{"formula": "TiPtAu", "sg": "P4/nmm", "xc": "r²SCAN", "lattice constant a [Å]": 3.373, "c-axis length [Å]": 8.534, "theoretical density [g/cm^3]": 15.05, "mean nearest-neighbor separation [Å]": 2.695}
{"formula": "Al4P3As", "sg": "P-4m2", "case": "(001) plane strained biaxially by +1%", "xc": "rSCAN", "volume [Å^3/atom]": 21.3}